DFT results

vdW-DF2 run on ZrBr2I2 [P-1], neutral vacancy on the zirconium sublattice (V_Zr), 30-atom cell, from the pure elements (remark: doubtful: it includes the strain energy of another functional's geometry) finished: defect formation enthalpy ΔHf = 7.38 eV
HISS run on Fe5Ir(100) surface [Cmmm], 4.0 Å film finished: magnetization M = 2.79 μB per atom
DFT (r2SCAN) run on Zr5TiC6 [C2/m] finished: volume = 12.6 Å^3/atom
r²SCAN+rVV10 run on Cs2Cu2SSe [Amm2], neutral vacancy on the sulfur sublattice (V_S), 36-atom cell, from the pure elements finished: defect formation enthalpy ΔHf = 3.91 eV
SevenNet-0 (machine-learned potential) run on CrFeSi [F-43m] finished: formation energy = -0.11 eV/atom
DFT-PBEsol run on HfS2 [Fd-3m], (001) surface, 10.2 Å film finished: γ_surf = 0.61 J/m^2
MN12-L run on Cu3AsS4 [P-43m] finished: density of electronic states g(E) within roughly 0.4 eV on either side of the Fermi level = 0.292 states/eV per atom
DFT (r2SCAN) run on MgHg2Te3 [Cc], tellurium-site antimony (Sb_Te) (site 1 of 3), 1 in 18 finished: energy of substitution = 1.43 eV
r²SCAN+SOC run on PtPd5 [C2/m] finished: density of electronic states g(E) within roughly 0.2 eV on either side of the Fermi level = 1.871 states/eV per atom
hybrid DFT (HSE06) run on Si5C [Cmc2_1], carbon-site germanium (Ge_C), 1 in 6 (remark: doubtful: it includes the strain energy of another functional's geometry) finished: energy of substitution = -1.25 eV
DFT-PBEsol run on Co3Cu [R-3m] finished: density of electronic states g(E) within roughly 0.2 eV on either side of the Fermi level = 0.989 states/eV per atom, average band velocity magnitude at EF = 3.042 10⁵ m/s, electron spin polarization in an energy window around EF = -66.45 %, VRH shear modulus G = 96.30 GPa, isotropic Young's modulus in the Voigt–Reuss–Hill (VRH) scheme = 251.8 GPa, stiffness matrix element C11 = 388.0 GPa
vdW-DF-cx run on CoNi2Al4 [R-3m], nickel-site gold (Au_Ni), 1 in 8 finished: density of electronic states g(E) within roughly 0.4 eV on either side of the Fermi level = 0.307 states/eV per atom
AM05 run on Pt2B [P6_3/mmc], platinum-site cobalt (Co_Pt), 1 in 16 finished: density of electronic states g(E) within roughly 0.4 eV on either side of the Fermi level = 0.567 states/eV per atom, electron spin polarization in an energy window around EF = -14.89 %, largest single-site spin moment (m_max) = 1.367 μ_B
DFT (r2SCAN) run on alpha-elemental tin [Fd-3m], substitutional palladium impurity (Pd_Sn), 1 in 32 finished: unit-cell parameter a = 6.534 Å, average of the 4 shortest interatomic distances from the doping site = 2.602 Å, relative change in volume per atom = -1.529 %
HSE06+D3 run on Li2PdBr6 [P-31m], nanosheet, 2 layers finished: calculated band gap = 2.27 eV
DFT (LDA) run on cubic perovskite BaMoO3 [Pm-3m], barium-site potassium (K_Ba), 25% K finished: density of electronic states g(E) within roughly 0.4 eV on either side of the Fermi level = 0.342 states/eV per atom
MACE-MPA-0 (machine-learned potential) run on URe3O12 [Im-3m] finished: Debye temperature ΘD from the average sound velocity = 452.6 K
PBEsol+D3 run on NaMg2InSe4 [I-42m] finished: mh* (harmonic average over directions) = 0.573 m_e
DFT (r2SCAN) run on Mg2Rh4AlSi [P4/mmm] finished: volume = 13.4 Å^3/atom
DFT (r2SCAN) run on VNbO4 [P2/c], oxygen-site nitrogen (N_O) (next to 2 Nb and 1 V), 1 in 16 finished: energy of substitution = 3.40 eV
HISS run on TaNiSi(10-10) surface [P-62m], 10.6 Å film (remark: doubtful: it includes the strain energy of another functional's geometry) finished: γ_surf = 3.08 J/m^2
GAM run on Ni2AgAl3(11-20) surface [P3m1], 4.2 Å film (remark: doubtful: it includes the strain energy of another functional's geometry) finished: γ_surf = 1.93 J/m^2
DFT-PBEsol run on RhCo3 [R-3m], Ni substituting for Co (site 4 of 4), 4.17% Ni finished: density of electronic states g(E) within roughly 0.4 eV on either side of the Fermi level = 1.287 states/eV per atom, electron spin polarization in an energy window around EF = -36.41 %, net magnetic moment of the simulation cell (spin only) = 42.92 μ_B, largest single-site spin moment (m_max) = 1.779 μ_B
SCAN+rVV10 run on Ta3MoAs4P4 [Cm], neutral vacancy on the arsenic sublattice (V_As) (site 2 of 4), 36-atom cell finished: density of electronic states g(E) within roughly 0.4 eV on either side of the Fermi level = 0.220 states/eV per atom